DFT results

Formula; Space group; Functional; Magnetization M [μB per atom]
Ti5CuGa4; No. 123; DFT (r2SCAN); 0.00
NaVSe2F2; No. 4; DFT (r2SCAN); 0.00
CaMn3Sn4O12; No. 204; r2SCAN+U; 0.00
PuPd2GeSi; No. 107; DFT (r2SCAN); 0.00
C14H26CuO20S2; No. 2; r2SCAN+rVV10; 0.02
Gd3Y5O12; No. 1; DFT (r2SCAN); 0.35
La4Ir2F; No. 227; DFT (r2SCAN); 0.11
Y5Ir4Sn; No. 123; DFT (r2SCAN); 0.01